Computed values

compound, system, method, remark, result
In-Ga-O in the amorphous phase (In:Ga at. ratio 1:2), "O atom (neighbours Ga at 1.88 Å (which has 4 O), In at 2.11 Å (5 O), In at 2.14 Å (5 O); 2.93 Å from the defect) at an O vacancy (charge +1; the missing O was bonded to 4 In; nearest metals In at 2.2 Å, In at 2.3 Å, In at 2.3 Å, Ga at 3.3 Å and Ga at 3.6 Å)", HSE06 on r²SCAN geometries, not checked against measurements; a learned potential made the glass; it may ionize in a larger cell; this form is never the stable one in HSE06, isotropic ¹⁷O hyperfine constant a_iso -102 MHz; ¹⁷O hyperfine coupling A_xx (smallest-magnitude principal value) -88.0 MHz; ¹⁷O hyperfine tensor eigenvalue of second-largest magnitude -89.0 MHz; ¹⁷O hyperfine principal value (largest in magnitude) -129 MHz
α-cristobalite SiO2 (101) with silanol number α_OH = 4.9 nm⁻² (single silanols), "C atom (bonded to 3 H and C; one of 4 alike) of intact adsorbed Ti(OEt)4, coverage 0.61 per nm²", PBEsol ΔSCF on r²SCAN+rVV10 geometries, not checked against measurements, core-level C 1s binding-energy shift (relative to C bonded to 3 H and C in gaseous Ti(OEt)4) -0.46 eV
indium interstitial in amorphous Ti42C17N41, "relaxed from the largest voids, mean over sites", r²SCAN, this method missed its lab check; a learned potential made the glass; other atoms move most in some hops; single hops understate the barrier to diffusion, "migration barrier of the lowest-energy single hop, relative to its starting site 1.04 eV; E_sol(TS) of the lowest-barrier hop, ref. bulk In 2.36 eV"
substitutional La_Hf in a W(110)/m-HfO2(010)/W(110) stack with 5.6 excess O atoms per nm², "2.7 Å from the electrode's outer plane at interface 1, at a site bonded to 6 O, 9.4×10¹³ per cm²", HSE, one site in one model, "number of electrons the electrode gains from the defect, from Bader analysis -0.37; Bader charge of the La atom 2.07 e"
polar orthorhombic (Pca21) Hf0.5Zr0.5O2 with N on 6.25% of the anion sites and compensating vacancies on 3.12% of the O sites, "stress-free, one quasi-random Hf16Zr16O58N4 cell", r²SCAN+rVV10, -, effective number of nearest neighbors of Hf 6.5; mean Hf bond length 2.127 Å; effective number of nearest neighbors of Zr 6.6; mean Zr bond length 2.152 Å; effective number of nearest neighbors of N 3.7; mean N bond length 2.168 Å
the reaction RuO3(OH)* → RuO3* + OH* on Ru/Si-terminated CsCl-type RuSi(110), -, rev-vdW-DF2, "this method missed its lab check; the surface itself rearranges; only an estimate, as no saddle converged; a reactant or product has no intact minimum", "intrinsic activation energy of the surface step, from the adsorbed reactant 0.66 eV"
SiHOC(CH3)(CHC(CH3)(O)) adsorbed on Ru(10-15), -, RPBE//rev-vdW-DF2, "the same calculation in rev-vdW-DF2 missed its lab check; a bond is so stretched that an adsorbate may be little more than its pieces; some starts fell apart, so it may be short-lived", "formation energy relative to CH4(g), H2O(g), SiH4(g) and H2(g) 3.85 eV"
the gas-phase ion-pair formation e⁻ + SiHClBrI → SiHClBr⁺ + I⁻ + e⁻, -, B2GP-PLYP-D3(BJ)//ωB97X-D3(BJ), not checked against measurements, thermochemical reaction threshold ΔE(0 K) 7.84 eV